Calculated properties

We ran r2SCAN meta-GGA on TiZrHf2N4 in Cmmm and found that its DOS near E_F (about ±0.4 eV) is 0.342 states/eV per atom.